## NaNGeO (R3m)
MACE-MPA-0 (machine-learned potential) results
formation energy: -0.29 eV per atom

## cubic magnesium zinc selenide MgZn₃Se₄ (P4̄3m, #215)
PET-OMAD-S (machine-learned potential) results
formation energy: -0.80 eV per atom

## tetragonal intermetallic RuIr (P4/mmm, #123)
PET-OMAD-S (machine-learned potential) results
formation energy: 0.00 eV per atom

## CaCuP (P63/mmc)
DFT (PBEsol) results
formation energy: -0.90 eV per atom